{"formula": "aqueous [Hf(C2H4NO2)(OH)3(H2O)2]", "case": "pentagonal bipyramidal, singlet, ligand bound by 1 O on N and 1 carbonyl O, protonated at amide N; ligand, in any protonation state: acetohydroxamate", "xc": "B3LYP-D4/C-PCM with 12 explicit outer waters", "mean bond length from Hf to the ligand's O on N [Å]": 2.184, "mean bond length from Hf to the ligand's carbonyl O [Å]": 2.278, "mean bond length from Hf to hydroxide [Å]": 2.096, "mean bond length from Hf to water [Å]": 2.268, "number of hydrogen bonds donated to the outer waters": 5, "number of hydrogen bonds accepted from the outer waters": 8}
{"formula": "Hf(NH2O)(OH)(H2O)5²⁺ (aq)", "case": "dodecahedral, singlet, ligand bound by 1 O on N and 1 amine N; ligand, in any protonation state: hydroxylamine", "xc": "B3LYP-D4/C-PCM with 12 explicit outer waters", "mean bond length from Hf to the ligand's O on N [Å]": 2.089, "mean bond length from Hf to the ligand's amine N [Å]": 2.270, "mean bond length from Hf to hydroxide [Å]": 2.059, "mean bond length from Hf to water [Å]": 2.267, "number of hydrogen bonds donated to the outer waters": 9, "number of hydrogen bonds accepted from the outer waters": 3}